Simulation summary

Q: What does r2SCAN give for cubic W$_{3}$Co$_{2}$SiC (Fd$\bar{3}$m)?
A: The crystallographic density D$_{x}$ is 14.09 g cm⁻³, the ΔE vs. competing phases is -13 meV per atom, the cohesion energy is 6.74 eV per atom and the Fermi-level density of states is 0.43 per eV per atom.

Q: What does r2SCAN+rVV10 give for orthorhombic LaCdAsSe (Pmmn)?
A: The crystallographic density D$_{x}$ is 6.26 g cm⁻³, the ΔE vs. competing phases is 37 meV per atom and the cohesion energy is 4.17 eV per atom.